First-principles data

TiNb₆Ga in Amm2
functional: MACE-MPA-0 (machine-learned potential)
remark: without LO-TO splitting
highest zone-center phonon frequency: 225 cm⁻¹